Calculated properties

Compound & Space group & System & Theory & Result \\
\hline
Nb3Al2C & P4132 & - & r2SCAN & enthalpy of formation -0.56 eV per atom \\
GeTa₂ & #62 & (1 0 1) slab & r2SCAN & specific surface energy 2.26 J/m² \\
Cu₃S₂Se₂V & #35 & - & r2SCAN & net magnetization 0.00 μB per atom \\
Al₃CaLiN₄ & #88 & temperature: 300, mass of: Ca, mass: 4.0 & Boltzmann equation in r2SCAN, with Ca's mass set to 4 & κ_l,avg (300 K, BTE, r2SCAN, mass of one element modified) 7.81 W m⁻¹ K⁻¹; phonon thermal conductivity κ_ph in the highest-κ direction at 300 K, from the Boltzmann equation with r2SCAN and a modified mass for one element 9.16 W m⁻¹ K⁻¹; r2SCAN BTE phonon thermal conductivity κ_ph in the direction of poorest heat conduction at 300 K, with one element assigned a different mass 7.14 W m⁻¹ K⁻¹; κ_L,max/κ_L,min at 300 K (r²SCAN, BTE, mass of one element modified) 1.28; isotopically pure average lattice thermal conductivity at 300 K (r2SCAN, BTE, one element's mass changed) 7.83 W m⁻¹ K⁻¹; mean relative phonon linewidth at 300 K (BTE, r2SCAN, one element's mass changed) 1.81 % \\
Ag₃TaTe₄ & #215 & (1 1 0) slab & r2SCAN+rVV10 & specific surface energy 0.51 J/m² \\
MgAl2GeN4 & I-42m & - & HSE06 & net magnetization 0.00 μB per atom \\
FeRh₃ & #194 & - & r2SCAN & shear elastic modulus 106 GPa; elastic modulus 277 GPa \\
CuMnO₄V & #63 & - & r2SCAN+U+rVV10 & enthalpy of formation -1.94 eV per atom \\
ScHf3N4 & Pm-3m & - & r2SCAN, with independent particles & extinction coefficient k of the film at 365 nm 0.53; film refractive index at 365 nm 1.40 \\
CaTaN2 & R-3m & - & r2SCAN, from the optical spectrum & plasma frequency of the conduction electrons 5.35 eV \\
Ba₃NaO₆Pd & #167 & - & r2SCAN & net magnetization 0.09 μB per atom \\
SrGa2O4 & P21/c & - & Boltzmann equation in r2SCAN & off-diagonal fraction κ_OD/κ_L at 300 K (BTE, r2SCAN) 30.47 %; mean relative phonon linewidth at 300 K (r2SCAN) 2.6 % \\